Calculated properties

HSE06 hybrid DFT predicts that Pd on Cd's site in wurtzite CdSe (P63mc) (remark: unreliable, as a larger cell changes the relaxation energy greatly) has a relaxation energy E_rel (hole capture, initial charge -1) of 0.24 eV and an average phonon energy for hole capture in charge state -1 of 18 meV.
r2SCAN with HSE06 band edges predicts that the point defect Re_Li in ferroelectric LiNbO3 (R3c) (remark: spin-orbit coupling matters here, and is left out; less sure for a partly filled d or f shell; a charge may not be stable; the host's gap is unsure) has an E(+3/+4) - E_VBM of 2.53 eV and an E_CBM - E(+3/+4) of 2.50 eV.
r2SCAN+rVV10 predicts that the band of the antisymmetric C-H stretch of CH2 bonded to C and O (one mode per cell) at the reacting site after the step O-H* + SiMe3(OEt) → O-SiMe2(OEt)* + CH4 on hydroxylated α-cristobalite SiO2(101) (single silanols, 4.9 OH/nm²) (1.6 nm² supercell) (remark: such values missed their lab check in r2SCAN+rVV10; the product may have lower forms) has a harmonic frequency of 3039 cm-1, an anharmonic wavenumber ν̃_anh (Morse approximation) of 2906 cm-1 and a harmonic frequency with H replaced by D of 2258 cm-1.
r2SCAN+rVV10 gives a freestanding (001)-oriented monoclinic Hf0.5Zr0.5O2 (P21/c) thin film with a thickness of 6 cation layers (Hf and Zr in alternate planes, 2×1 cell, bare, doped with 1 Ti for Hf per 53 Å² cell, dopants in the middle layers) (remark: not checked against measurements; its sign can depend on which middle layer the dopants took) a change in the vacuum-level step ΔE_vac due to doping (high-E_vac minus low-E_vac surface, labeled before doping) of 0.07 eV.
r2SCAN+rVV10 gives a free-standing α-PbO2-type (Pbcn) SnO2(001) slab with 6 cation layers (2×1 slab with HF adsorbed on both sides, 3 per 54 Å² on each, indexed to a 4.7 × 5.7 × 5.2 Å cell) (remark: not checked against measurements) a surface energy γ (mean of both faces, relative to the crystal and free HF at 0 K) of -0.01 J/m^2, an energy with respect to bulk rutile (P42/mnm) and gas-phase HF at 0 K of 37.0 meV per cation, an E_bulk(parent crystal) − E_bulk(rutile, P42/mnm) of 41.3 meV per cation and a ΔE_ads per HF vs. the bare slab (exothermic if negative) of -2.150 eV.
PBEsol ΔSCF on r2SCAN+rVV10 geometries predicts that a C atom (bonded to 3 H and N; one of 2 alike) of intact adsorbed HNMe2 on a-HfO2 with F coverage of 6.7 nm⁻² (areal coverage of 0.84 per square nanometer) (remark: not checked against measurements; one small patch, and a learned potential made the glass; the surface is metastable, as it has a lower form; a bond of the surface opens) has a C 1s binding energy shift with respect to C bonded to 3 H and N in gas-phase dimethylamine of 0.07 eV.
r2SCAN+rVV10 gives the etch step (*N)2(*NH)SiF + HF(g) → (*N)2SiF2···*NH2 (HF adding across the Si-N back bond (to *NH)) on β-Si3N4(0001) terminated with 6.0 NH2/nm² and 6.0 NH/nm² (surface unit cell of 1.50 nm²) (remark: not checked against measurements) an adsorption energy before reaction (negative if bound) of -0.82 eV, a product energy with respect to the separated reactants of 0.11 eV and a product energy relative to the isolated reactants, at the most favourable site found of 0.05 eV.
r2SCAN with half a core hole gives an O atom (neighbours Ga at 1.91 Å (which has 5 O), Ga at 1.97 Å (5 O), In at 2.12 Å (6 O)) in a-InGaZnO (In:Ga:Zn = 1:4:1) (undefected host, quenched structure no. 8, broadening width 1 eV, energies corrected to reproduce the experimental peak in ZnO) (remark: not checked against measurements; a learned potential made the glass) a peak absorption cross section at the oxygen K edge (1st peak out of 3) of 1.29 Mb, an O K-edge XANES peak height (absolute cross section, 2nd of 3 peaks) of 0.76 Mb and an oxygen K-edge X-ray absorption cross section at peak 3 of 3 of 0.80 Mb.